Calculated properties

compound, symmetry, theory, result
La2OSe2, No. 14, DFT-r2SCAN, elastic tensor component C44 36.6 GPa; elastic tensor component C55 28.2 GPa; elastic tensor component C66 41.6 GPa; elastic tensor component C15 -7.0 GPa; elastic tensor component C25 -2.7 GPa; elastic tensor component C35 -5.2 GPa
Sc8SiSe4S3, R-3m, DFT-r2SCAN, elastic tensor component C11 162 GPa; elastic tensor component C12 49.8 GPa; elastic tensor component C13 61.5 GPa; elastic tensor component C33 152 GPa; elastic tensor component C44 72.4 GPa; elastic tensor component C14 -22.8 GPa